Calculated properties

Ca6NiAs2 [P-62m, hexagonal] by r²SCAN => lattice constant a 7.904 Å, lattice constant c 4.414 Å, density 3.122 g/cm³, mean distance to the nearest neighbour 3.073 Å, shortest distance between two atoms 2.977 Å
Au8Sb [I4/mmm, tetragonal] by r²SCAN => lattice constant a 8.956 Å, lattice constant c 4.119 Å, density 17.06 g/cm³, mean distance to the nearest neighbour 2.908 Å, shortest distance between two atoms 2.882 Å
CuRhF6 [P-31c, trigonal], O_F center, with 2.78% oxygen by r²SCAN => lattice constant a 4.796 Å, lattice constant c 9.012 Å, mean distance from the doped site to its 2 nearest neighbours 1.879 Å, change in volume per atom 0.154 %
alpha2-trititanium aluminide by r²SCAN => lattice constant a 5.751 Å, lattice constant c 4.633 Å [experiment: a = 5.77, c = 4.64 Å (DO19)]
Sr2MgRh4As3 [C222, orthorhombic], Ag_Rh center (site 2 of 3), 1/12 substitution by r²SCAN => lattice constant a 6.005 Å, lattice constant b 6.001 Å, lattice constant c 10.54 Å, mean distance from the doped site to its 4 nearest neighbours 2.654 Å, change in volume per atom 1.485 %
FeCo2Ni2 [R-3m, rhombohedral] by r²SCAN => lattice constant a 2.480 Å, lattice constant c 30.51 Å, density 8.921 g/cm³, mean distance to the nearest neighbour 2.462 Å, shortest distance between two atoms 2.435 Å
CrZn6 [I4/mmm], Cd substituting for Zn (site 1 of 2), 1 in 24 by PBEsol => lattice constant a 5.271 Å, lattice constant c 7.484 Å, mean distance from the doped site to its 10 nearest neighbours 2.705 Å, change in volume per atom 1.773 %
Au2Ag3Zn6 [C2/m, monoclinic] by r²SCAN => lattice constant a 12.71 Å, lattice constant b 2.827 Å, lattice constant c 10.24 Å, density 10.16 g/cm³, mean distance to the nearest neighbour 2.626 Å, β of the conventional cell 99.63 °
LaPd2Al2 [P4/nmm, tetragonal], Zn_Pd center (4-fold site), 1/16 substitution by r²SCAN => lattice constant a 4.418 Å, lattice constant c 10.12 Å, mean distance from the doped site to its 4 nearest neighbours 2.538 Å, change in volume per atom 0.046 %
Rh2NiAl [Fm-3m] by r²SCAN => lattice constant a 5.907 Å, density 9.392 g/cm³, mean distance to the nearest neighbour 2.558 Å, shortest distance between two atoms 2.558 Å
V2Pd9Ni [P4/mmm, tetragonal], Ag_Pd center (site 2 of 4), 1/36 substitution by r²SCAN => lattice constant a 3.859 Å, lattice constant c 11.67 Å, mean distance from the doped site to its 12 nearest neighbours 2.778 Å, change in volume per atom 0.448 %
chalcopyrite-type zinc tin antimonide, Ta_Zn center, 1/8 substitution by r²SCAN => lattice constant a 6.345 Å, lattice constant c 12.72 Å, mean distance from the doped site to its 4 nearest neighbours 2.702 Å, change in volume per atom 1.445 %